First-principles data

Q: What does r2SCAN with HSE06 band edges give for Au_{i} in macedonite (PbTiO3) (in the growth that favours it most, with chemical potentials relative to the elements of 0 eV for Au) (remark: a lower state may be missing; not checked against measurements)?
A: The defect formation energy of the +3 charge state for E_F at the valence band edge is 0.49 eV, the defect formation energy of the +2 charge state for E_F at the valence band edge is 1.96 eV, the defect formation energy of the +1 charge state for E_F at the valence band edge is 2.93 eV and the energy of defect formation with the Fermi level at the gap centre is 4.46 eV.

Q: What does PBEsol on r2SCAN geometries give for indium in place of an titanium atom in amorphous TiSi (mean over sites) (remark: not checked against measurements; a learned potential made the glass)?
A: The E_sub (vs. bulk In and bulk Ti) is 1.91 eV.

Task: estimate the HSE06 hybrid DFT result for the Bi_{Si}–Au_{Si} center in diamond cubic Si (space group Fd-3m, cubic) (charge +1, spin 3/2, about C3v symmetry, nucleus: Si with 4 Si at 2.34 to 2.36 Å, 6.4 Å from the atom with the most spin, mean of 3 alike) (remark: the ground state is unsure; the isotropic part lacks core polarization).
Answer: weakest principal silicon-29 hyperfine coupling -0.70 MHz, intermediate-magnitude principal value of the ²⁹Si hyperfine tensor -0.77 MHz and largest-magnitude principal component of A(²⁹Si) -4.60 MHz

Q: What does r2SCAN meta-GGA give for GaN (P63mc) with Zr on 1.39% of the Ga sites (6.1×10²⁰ cm⁻³) (periodic array of neutral dopants, at the undoped r2SCAN lattice, site symmetry 3m) (remark: not checked against measurements)?
A: The average bond length around Zr is 2.052 angstrom, the shortest Zr nearest-neighbor distance is 2.049 angstrom, the length of the longest bond between zirconium and its nearest neighbours is 2.061 angstrom, the off-site displacement of the zirconium atom is 0.05 angstrom and the mean radius R_1 of the replaced atom's first coordination shell in the dopant-free host is 1.948 angstrom.

Task: estimate the r2SCAN+rVV10 result for a PtSSe (Se-Pt-S from the bottom) on SnS2 bilayer as its top layer slides from the AbC AcB into the AbC BaC stacking (sites lettered from the bottom, anions in capitals, strained to a common lattice) (remark: not checked against measurements).
Answer: in-plane lattice parameter a 3.630 angstrom, equibiaxial strain in the SnS2 layer -0.69 %, biaxial strain of the PtSSe (Se-Pt-S from the bottom) layer 0.65 %, absolute vacuum-level offset across a lone PtSSe layer on this lattice 0.736 V, change in the electrostatic potential step (top vacuum minus bottom vacuum) -152.1 mV and 2D ferroelectric polarization (half the magnitude of the out-of-plane dipole change per area on switching) 0.674 pC/m

Q: What does TASK give for a Ga dangling bond with three N back-bonds and added SH near the Si3N4 interface on the polar faces of GaN (0.6 Å into the GaN from interface 1, the Ga face, (0001), of GaN against Si3N4) (remark: one site in one model; a metastable level in HSE06; the glass itself may hold the carrier; a lower structure may be missing; the passivant also bonds to other atoms; a nearby site is lower; a lower state of another sort isn't counted; its depth differs with its charge; the same calculation in HSE06 missed its lab check)?
A: The thermodynamic charge-state transition energy (+2/+1) from the valence band top of GaN is 0.38 eV.

Q: What does HSE06 at r2SCAN's lattice give for the Si_{Ga}–Ca_{Ga} center in monoclinic Ga2O3 (charge 0, at a 6-fold site of Ga and a 4-fold site of Ga, C1 symmetry, local vibrational mode: the highest of 4, mainly a stretch of O-Si) (remark: its lab check passed, but had no case like this)?
A: The harmonic wavenumber ν̃ is 989 cm-1.

Task: estimate the r2SCAN molecular dynamics result for the recoil ejection of SiCl from the surface of Si0.5Ge0.5(100)-(2×1) with one H per dimer atom and 6.5 Cl per nm² substituted for H (kick along the outward normal to the group SiCl as a whole, which has 3 Si-Ge bonds to the surface and whose Si lies 2.03 Å below the highest atom, 1.22 nm² cell at 0 K, one trajectory after a recoil of 7.543 eV).
Answer: perpendicular kinetic energy E_⊥ of SiCl at 12.48 fs 6.42 eV, perpendicular kinetic energy E_⊥ of SiCl at 24.47 fs 4.48 eV, perpendicular kinetic energy E_⊥ of SiCl at 38.27 fs 2.91 eV, perpendicular kinetic energy E_⊥ of SiCl at 59.07 fs 2.02 eV, perpendicular kinetic energy E_⊥ of SiCl at 79.01 fs 1.62 eV and perpendicular kinetic energy E_⊥ of SiCl at 101.24 fs 1.29 eV

Task: estimate the r2SCAN ΔSCF on r2SCAN+rVV10 geometries result for a Zn atom (in CH2Zn; bonded to C, and to O of the surface) of the adsorbed product of the step O-ZnMe* + H → O-Zn(CH2)* + H2 (earlier: ZnMe2 binds at O-H and loses Me as CH4) on (101) surface of α-cristobalite SiO2 with a single-silanol density of 4.9 nm⁻² (coverage 0.61 per nm²) (remark: its lab check passed, but had no case like this; its calibration, in a metal, may not carry over; the product may have lower forms).
Answer: Zn 2p3/2 core-level binding energy (CLBE, from the surface's pre-adsorption vacuum level, aligned to one measured peak) 1028.50 eV

Q: What does r2SCAN meta-GGA give for copper-doped CdTe (F-43m) with a dopant concentration of 9.0×10²⁰ atoms/cm³ (6.25% of the cadmium replaced) (periodic array of neutral dopants, at the undoped r2SCAN+rVV10 lattice, site symmetry -43m) (remark: not checked against measurements)?
A: The average bond length around Cu is 2.598 angstrom, the off-site displacement of the copper atom is 0.00 angstrom and the mean radius R_1 of the replaced atom's first coordination shell in the dopant-free host is 2.822 angstrom.

Task: estimate the r2SCAN ΔSCF result for an O atom (neighbours Ga at 1.86 Å (which has 4 O), Ga at 1.91 Å (5 O), In at 2.14 Å (6 O); 3.73 Å from the defect) at an O vacancy (charge +2; the missing O was bonded to 1 In and 2 Ga; nearest metals Ga at 2.5 Å, In at 2.7 Å, In at 3.4 Å, Ga at 3.6 Å and Ga at 3.7 Å) in amorphous oxide of In and Ga in the atomic ratio 1:5 (remark: not checked against measurements; a learned potential made the glass; includes a lasting rearrangement of the glass; without the cell's charged background, about 0.2 eV higher per unit of positive charge).
Answer: O 1s XPS binding energy shift vs. the mean over O atoms in the defect-free film -0.43 eV

Task: estimate the rev-vdW-DF2 result for an ordered monolayer of the phosphonic acid C12H27O3P (R-PO(OH)2 → RPO3H* + ½ H2, R = dodecyl) on bare Cu(110) substrate (3.19 molecules per nm², 2 per cell) (remark: not checked against measurements).
Answer: bare-surface work function Φ_0 4.73 eV

Task: estimate the HSE06 ΔSCF on r2SCAN+rVV10 geometries result for an F atom (bonded to B) of intact adsorbed BF3 on clean monoclinic HfO2(-111) surface (coverage 0.76 per nm²) (remark: not checked against measurements).
Answer: F 1s core-level shift (CLS) from the line of F bound to B in gas-phase BF3 -3.56 eV

Task: estimate the r2SCAN+rVV10 result for (benzene)(1,3-cyclohexadiene)ruthenium adsorbed on bare β-Mo2N(001) (coverage 0.69 per nm², intact) (remark: this method missed its lab check; partly dissociated, with a bond stretched by over 18%; the surface is metastable, as it has a lower form).
Answer: binding energy to the surface (negative if bound) -3.61 eV

Task: estimate the r2SCAN meta-GGA result for Ru (space group Fm-3m, cubic) (in uniaxial strain normal to (111), lateral lattice held) (remark: run without spin, though a magnetic state lies lower at the highest stress; past the first instability in r2SCAN).
Answer: dilatation at 6% applied strain in tension 6.0 %, dilatation at 9% applied strain in tension 9.0 %, dilatation at 12% applied strain in tension 12.0 %, dilatation at 15% applied strain in tension 15.0 %, dilatation at 18% applied strain in tension 18.0 % and dilatation at 21% applied strain in tension 21.0 %

Q: What does transition-state theory on PBEsol with r2SCAN+rVV10's prefactor give for a single N adatom on Pt(100) (remark: the same calculation in r2SCAN+rVV10 missed its lab check on barriers)?
A: The rate constant k_hop(25 °C) per path, easiest direction is 6.1e+07 s⁻¹, the rate constant k_hop(100 °C) per path, easiest direction is 6.6e+08 s⁻¹, the rate constant k_hop(250 °C) per path, easiest direction is 1e+10 s⁻¹ and the rate constant k_hop(400 °C) per path, easiest direction is 4.7e+10 s⁻¹.